Computed values

compound; symmetry; theory; speed of sound (longitudinal, polycrystalline) [km/s]; polycrystalline shear wave velocity [km/s]; θD from the mean sound velocity [K]
tetragonal Sn₄PbGeSi₂; No. 82; PBEsol; 3.940; 2.231; 238.3
orthorhombic WTaGeSi₃; No. 38; PBEsol; 6.458; 4.039; 546.6